Q: What does LDA give for CdHgO2 (Pmmn) (remark: doubtful: it includes the strain energy of another functional's geometry)?
A: The energy of mixing from HgO and CdO in the Pnma structure is 69.34 meV/atom.

Task: estimate the N12 result for Cd3Hg5O8 (P1) (remark: doubtful: it includes the strain energy of another functional's geometry).
Answer: energy of mixing from HgO and CdO in the Pnma structure 12.08 meV/atom

Task: estimate the N12 result for orthorhombic ordered Cd$_{0.875}$Hg$_{0.125}$O (Cmmm) (remark: doubtful: it includes the strain energy of another functional's geometry).
Answer: energy of mixing from HgO and CdO in the Pnma structure 18.47 meV/atom